At the DD-r²SCAN level, a vacancy of O next to interstitial H in alpha-quartz SiO2 in P3221 (net spin 0 μB at charge +1 and 1 μB at charge 0) (remark: one charge is never the lowest (negative U)) shows a transition level above valence band (+1/0) of 6.89 eV and a transition level below conduction band (+1/0) of 3.69 eV.

At the HSE06 on r²SCAN geometries level, an O atom (bonded to 3 In; 3.93 Å from the defect) at interstitial H (charge -1; as a hydroxyl; nearest metals In at 2.5 Å, In at 2.5 Å, In at 2.8 Å, In at 3.0 Å and In at 3.3 Å) in amorphous indium gallium oxide with an atomic In:Ga ratio of 3:1 (remark: such values missed their lab check; a learned potential made the glass; it may ionize in a larger cell; metals trap two of the electrons, and in HSE06 such forms are almost never as stable as charge +1; includes a lasting rearrangement of the glass) shows a quadrupole coupling C_Q of ¹⁷O of 4.23 MHz.

According to RPBE//r²SCAN+rVV10, the reaction Cu* + CF3COOH(g) → Cu vacancy holding 1 H + Cu(CF3COO)(g) at a top Cu atom (originally bonded to 1 O) on bare Cu₂O(111) surface (in-plane supercell area: 1.24 nm2) (remark: r2SCAN+rVV10 missed its lab check on which materials etch; its electronic state is in doubt) has an overall reaction energy per atom removed of 1.45 eV.

At the LC-ωPBE-D3(BJ)/SMD//B3LYP-D4 level, the aqueous oxidation of the Si-Sb bond of SiF3-SbH2 (a cluster model of antimony-doped silicon) by peracetic acid (3 extra explicit H2O, [etchant] = 1 M, multistep oxidation pathway) (remark: this method missed its lab check; the change with temperature is unreliable) shows a log10 of the Eyring rate per bond in s⁻¹ (80 °C, 1 mol/L of etchant) of 2.2.

According to r²SCAN+rVV10, a surface Ta atom (bonded to H and 10 Ta, and to C and Cl of the adsorbate; 0.1 Å above the adsorbate-free surface's top heavy atom) beside reacted AlMe2Cl (split into C2H5Al (on Ta), H (on Ta) and Cl (on Ta)) on pristine tantalum (110) substrate (0.81 nm⁻² coverage) (remark: other products may be lower) has a bond length Ta-H of 2.06 Å, a shortest bond length Ta-Ta of 2.82 Å, a longest bond length Ta-Ta of 3.45 Å, a bond length Ta-C (to the adsorbate) of 2.41 Å and a bond length Ta-Cl (to the adsorbate) of 2.59 Å.

According to HSE06 + one-dimensional multiphonon theory, vanadium replacing Al in AlN (total spin moment of 1 μB in the +1 charge state and 2 μB in the 0 charge state) (remark: other routes probably dominate; depends on where the coupling is taken; such values missed their lab check badly, and real capture can be far faster) has a direct multiphonon capture cross-section at 300 K (hole capture at charge 0) of 7.8e-22 cm², a direct multiphonon capture cross-section at 150 K (hole capture at charge 0) of 7.7e-22 cm², a direct multiphonon capture cross-section at 450 K (hole capture at charge 0) of 1.3e-21 cm², a direct multiphonon capture coefficient at 300 K (hole capture at charge 0) of 7.2e-15 cm³/s and an activation energy of the capture cross-section near 300 K (hole capture at charge 0) of 0.02 eV.

At the HSE06 level, an N atom (bonded to 1 H at 1.01 Å and 2 Si at 1.70 Å; 3.1 Å from the defect's centre; 4.2 Å into the amorphous Si3N4 from the interface) at a Si dangling bond (backed by three N) with added Br (charge 0; 2.6 Å into the amorphous Si3N4 from the interface) in a stack of SiO₂/Si₃N₄ (remark: one small model of the interface) shows an intrinsic-atomic-orbital (IAO) charge of N (ground state) of -1.06 e.

At the PBEsol on rescaled r²SCAN geometries level, the Cl-H pair (Cl on Mo's site and interstitial H) in Mo in Im-3m (108-site supercell) (remark: not checked against measurements; only an order of magnitude, with no vibrational entropy) shows a log10 of the equilibrium pairing constant (the pairs' concentration over the product of the lone atoms', all per host atom, in dilute solution at 100 °C) of 7.6 and a log10 of the equilibrium pairing constant (the pairs' concentration over the product of the lone atoms', all per host atom, in dilute solution at 400 °C) of 4.2.

According to HSE06, a Si atom (bonded to 1 H at 1.51 Å, 1 O at 1.65 Å and 2 Si at 2.39 to 2.42 Å; bonded to the added H; 0.1 Å into the Si from the interface) at an O vacancy with added 2 H (charge 0; at the interface) in a stack of HfO2 on Si(001) (remark: one small model of the interface) has an intrinsic-atomic-orbital (IAO) charge of Si (ground state) of 0.70 e.

At the r²SCAN ΔSCF on r²SCAN+rVV10 geometries level, an F atom (bonded to C; F-C 1.35 Å; one of 3 alike) of intact adsorbed hexafluoroacetylacetone (enol) on bare C54-phase TiSi₂(001) (0.64 nm⁻² coverage) (remark: not checked against measurements; the thin slab distorts; the surface is metastable, as it has a lower form) shows a core-level F 1s binding-energy shift (relative to F bonded to C in gaseous Hhfac, F-C 1.35 Å, after adding the adsorbate-free surface's work function) of -2.51 eV, an initial-state part of the F 1s shift (relative to F bonded to C in gaseous Hhfac, F-C 1.35 Å, after adding the adsorbate-free surface's work function) of -0.67 eV and a final-state (screening) part of the F 1s shift (relative to F bonded to C in gaseous Hhfac, F-C 1.35 Å, after adding the adsorbate-free surface's work function) of -1.84 eV.

At the transition-state theory on RPBE//r²SCAN+rVV10 level, the reaction O-H* + O-SiH2(NEt2)* → (O)2SiH2* + HNEt2 (later ligand exchange; following O-H* + SiH2(NEt2)2 → O-SiH2(NEt2)* + HNEt2; the grafted Si is bonded to one O of the surface) on hydroxylated monoclinic-phase HfO₂(1̄11) at 2.3 terminal plus 2.3 bridging OH per nm² (computational cell spanning 1.31 nm^2) (remark: r2SCAN+rVV10 missed its lab check on barriers; other bonds change too) shows a log10 of the rate constant of crossing the barrier in s⁻¹ (100 °C) of 6.1, a log10 of the rate constant of crossing the barrier in s⁻¹ (200 °C) of 7.5, a log10 of the rate constant of crossing the barrier in s⁻¹ (300 °C) of 8.5 and a log10 of the rate constant of crossing the barrier in s⁻¹ (400 °C) of 9.1.

According to DD-RSH-CAM, Re replacing Y (ReY) in Al₃YN₄ in Cm, #8 (ordered phase of the alloy) has a distance from the Re atom to its nearest neighbour, N (charge +4) of 1.79 Å, a displacement of the Re atom from the lattice site (charge +4) of 0.03 Å, a distance from the Re atom to its nearest neighbour, N (charge +3) of 1.83 Å, a displacement of the Re atom from the lattice site (charge +3) of 0.03 Å, a distance from the Re atom to its nearest neighbour, N (charge +2) of 1.90 Å and a displacement of the Re atom from the lattice site (charge +2) of 0.10 Å.

According to rev-vdW-DF2//r²SCAN+rVV10, the ligand transfer F* + HI → I* + HF, which hands I to a top Al atom (originally bonded to 5 F) on five-coordinate site of α-AlF₃(011̄2) (in-plane supercell area: 1.92 nm2) (remark: not checked against measurements) has an energy of the most strongly bound state found (relative to the separated reactants) of -0.93 eV and a reaction energy (from the most strongly bound state found to the separated products) of 1.47 eV.

At the HSE06 level, an O vacancy with 2 neighboring O replaced by 2 N, near the a-HfO₂/a-InGa₃Zn₂O₈ interface (0.2 Å into the a-HfO₂ from interface 1) (remark: one site in one model; a nearby site is lower; a lower state of another sort isn't counted; includes a wider rearrangement of the stack; this method missed its lab check) shows a transition level above valence band of amorphous InGa3Zn2O8 (+6/+5) of 1.26 eV.

According to r²SCAN, interstitial Zn in amorphous Ta₄N (seeded in the largest open-volume sites and relaxed, site-averaged) (remark: a learned potential made the glass) has a Bader charge of Zn (at the easiest hop's saddle) of -0.68 e, a Bader volume of Zn (at the easiest hop's saddle) of 15.6 Å³, a magnetic moment of Zn (at the easiest hop's saddle) of 0 μB and a distance from Zn to its nearest atom (at the easiest hop's saddle) of 2.37 Å.

According to r²SCAN+rVV10, the etch step (*Si)2SiCl2 + HCl(g) → (*Si)SiCl3 + *SiH (HCl breaking the Si-Si back bond; once the site has reacted with 1 HCl) on Si0.5Ge0.5(100)-(2×1), with one Cl on each dimer atom (at the Si that starts bonded to Cl at 2.06, Cl at 2.07, Si at 2.36 and Si at 2.38 Å, whose 2.38 Å bond breaks, 1.22 nm² cell) (remark: includes the strain of a crowded layer; one random arrangement of the alloy; other bonds change too) has a Si-Cl distance at the transition state (a bond that the reaction forms) of 2.46 Å, a Si-H distance at the transition state (a bond that the reaction forms) of 1.74 Å, a Cl-H distance at the transition state (a bond that the reaction breaks) of 1.79 Å, a Si-Si distance at the transition state (a bond that the reaction breaks) of 2.46 Å and a lower bound on the transition state's imaginary frequency of 749 cm-1.

At the transition-state theory on r²SCAN+rVV10 level, the reaction O-H* + WF6 → O-WF5* + HF (first ligand exchange) on O-terminated TiN(111) (O in all next-layer N positions) with H on one O in three (0.93 nm² simulation cell) (remark: this method missed its lab check on barriers; the products lie above the transition state) shows a log10 of the rate of crossing the barrier in s⁻¹ (from the gas at 1 Torr, per free site, 300 °C) of 4.2, a log10 of the rate of crossing the barrier in s⁻¹ (from the gas at 1 Torr, per free site, 400 °C) of 3.9, a log10 of the rate constant of crossing the barrier in s⁻¹ (from the adsorbed state, 100 °C) of 3.5, a log10 of the rate constant of crossing the barrier in s⁻¹ (from the adsorbed state, 200 °C) of 5.3, a log10 of the rate constant of crossing the barrier in s⁻¹ (from the adsorbed state, 300 °C) of 6.4 and a log10 of the rate constant of crossing the barrier in s⁻¹ (from the adsorbed state, 400 °C) of 7.2.

According to HSE06, interstitial H near the orthorhombic HfO₂(100)/amorphous SiO₂ interface (6.1 Å from interface 2 on the orthorhombic HfO₂ side, q = +1: bonded to 1 O, q = -1: bonded to 2 Hf) (remark: one site in one model; its depth differs with its charge; this method missed its lab check; includes rebonding) has a mass-weighted displacement ΔQ between the charge states (+1/-1) of 8.0 amu^½ Å.

According to r²SCAN+rVV10, tetragonal (P42/nmc) HfO2 with La on 12.5% of the cation sites and compensating vacancies on 3.12% of the O sites (clamped to the polar phase's (001) plane at -2% biaxial strain, in its own lowest orientation, one quasi-random Hf28La4O62 cell) (remark: this method missed its lab check; the polar phase is strongly distorted; the tetragonal cell is distorted, and is tetragonal only on average) has an energy relative to the polar Pca21 film of -21.2 meV per formula unit.

According to HSE06-D3(BJ)//r²SCAN+rVV10, the etch step (*Ge)2(*GeH)GeH + H2O(g) → (*Ge)2GeH(OH) + *GeH2 (H2O breaking the Ge-Ge dimer bond) on H-Ge(100) surface (2×1, 1 H on each dimer atom) (lateral cell size: 1.28 nm²) (remark: not checked against measurements) has an adsorption energy before reaction (negative if bound) of -0.24 eV.

According to r²SCAN, an ordered alloy with Te on 1 of 16 Ru sites in Ru in P6₃/mmc, #194 (neutral Ru₁₅Te supercell, space group P6̄m2, uniaxial tension along [0001], all other stress components relaxed) (remark: run without spin, though a magnetic state lies lower at the highest stress) has a transverse strain (along [2-1-10], at 11.2% tensile strain) of -2.0 %, a transverse strain (along [2-1-10], at 12.5% tensile strain) of -2.3 % and a transverse strain (along [2-1-10], at 15% tensile strain) of -2.7 %.

At the r²SCAN level, an O atom (of a hydroxyl; neighbours Zn at 2.05 Å (which has 4 O), Zn at 2.06 Å (4 O), Zn at 2.09 Å (4 O); H at 1.005 Å; 1.0 Å from the defect) at interstitial H (charge +1; as a hydroxyl; nearest metals Zn at 2.3 Å, Zn at 2.4 Å, Zn at 2.8 Å, Zn at 2.9 Å and In at 2.9 Å) in amorphous phase of In-Ga-Zn-O with 1:3:6 cation stoichiometry (remark: not checked against measurements; a learned potential made the glass; without the cell's charged background, about 0.2 eV higher per unit of positive charge; with the core hole its sign may differ) shows an initial-state O 1s binding-energy shift (relative to its element's mean in the defect-free film) of 0.84 eV and an initial-state O 1s binding-energy shift (relative to the same atom without the defect) of 1.12 eV.

According to r²SCAN+rVV10//rev-vdW-DF2, the surface reaction cyclo[CH(O)CHCHCHCHCH](ads) → C₆H₆(ads) + O(ads) on Ir(100) (remark: the same calculation in rev-vdW-DF2 missed its lab check) has an activation barrier from the adsorbed reactant of 0.35 eV.

According to PBEsol on HSE06 geometries, Ta replacing Si (TaSi) in 4H-SiC (4H polytype, charge -1, spin 1, on the quasi-cubic site of Si, about C3v symmetry, nucleus: Si with 4 C at 1.83 to 1.90 Å, 3.14 Å from the atom with the most spin, mean of 6 alike) has a net spin on the atom (in its Voronoi cell) of 0.023 electrons.

At the DD-RSH-CAM level, Sc on Ga's site in GaAl7N8 in Cm (an ordered alloy) shows a zero phonon line (electron capture at charge +1) of 5.66 eV, a relaxation energy (electron capture at charge +1) of 0.83 eV, a mean phonon energy (electron capture at charge +1) of 74 meV, a lower bound on the Huang Rhys factor (electron capture at charge +1) of 11.2, a classical barrier to nonradiative capture (electron capture at charge +1) of 7.03 eV and an emission peak if radiative (electron capture at charge +1) of 4.83 eV.

At the optB88-vdW on rev-vdW-DF2 geometries level, an ordered monolayer of the alkyne C8H6 (R-C≡CH → RCC* + ½ H2, R = phenyl) on bare Au(111) (3.43 molecules per nm², 1 per cell) (remark: not checked against measurements; without the herringbone reconstruction) shows a reaction energy per molecule (from the uncoated surface and the gas, negative if favourable) of -0.22 eV.

According to r²SCAN with HSE06 band edges, Ge replacing S (GeS) in Zn₄SeS₃ in P4̄3m, #215 (ordered phase of the alloy) has a zero phonon line (hole capture at charge -1) of 1.83 eV, a relaxation energy (hole capture at charge -1) of 0.38 eV, a mean phonon energy (hole capture at charge -1) of 21 meV, a lower bound on the Huang Rhys factor (hole capture at charge -1) of 18.1, a classical barrier to nonradiative capture (hole capture at charge -1) of 1.35 eV and an emission width at 300 K (hole capture at charge -1) of 0.34 eV.

At the optB88-vdW//rev-vdW-DF2 level, the reaction Hf(NH3)Cp2Cl2* → HfCp2Cl2* + NH3* on Hf/N-terminated HfN(100) (remark: this method puts whole depositions too far uphill) shows a reaction energy (each species adsorbed separately) of -0.91 eV.

At the HSE06 on r²SCAN geometries level, an In atom (bonded to 5 O; 3.91 Å from the defect) at interstitial H (charge +1; as a hydroxyl; nearest metals In at 2.6 Å, In at 2.8 Å, In at 2.9 Å, In at 2.9 Å and In at 3.1 Å) in amorphous indium zinc oxide with an atomic In:Zn ratio of 5:1 (remark: such values missed their lab check, which had only other elements; a learned potential made the glass) shows a quadrupole coupling C_Q of ¹¹⁵In of 251 MHz.

At the GGA-PBEsol level, InAu₂Lu₂ in P4/mbm, #127 (remark: the lattice has imaginary phonons at 295 K in one or more functionals) shows a lattice constant a of 7.7465 Å and a lattice constant c of 3.6036 Å.

At the r²SCAN level, Si replacing Hf next to Mg replacing Hf (SiHf–MgHf) in ZrHfO₄ in Pc, #7 (polar orthorhombic, layer-by-layer Hf/Zr ordering on (001), defect charge -2) shows a Bader charge of O (one atom 4.0 Å from the defect's centre) of -1.38 e and a Bader charge of O (one atom 4.4 Å from the defect's centre) of -1.35 e.

According to BEEF-vdW on rev-vdW-DF2 geometries, an ordered monolayer of the sulfonic acid C8H18O3S (R-SO3H → RSO3* + H*, R = octyl, H* on a surface anion) on clean alpha-Al₂O₃ (11̄02) (4.11 molecules/nm², 1 per cell) (remark: this kind of calculation missed its lab check; such changes were mostly too negative) has a change in work function on coating (the step in the vacuum level, with no band bending) of -0.95 eV.